First-principles data

interstitial H at the Ag(110)/GaAs(110) interface, 2.2 × 10¹⁴ atoms per square centimeter | r2SCAN (remark: another sort of site lies lower; an idealized interface; this method failed its lab check on Si and Ge) | electron barrier: 0.68 eV | hole barrier: 0.28 eV
tetragonal TiAl$_{3}$(112)/orthorhombic Pd$_{3}$B(001) interface | r2SCAN+rVV10 | work of separation: 3.59 J/m² | shortest distance across: 2.16 Å | contact potential: -0.79 eV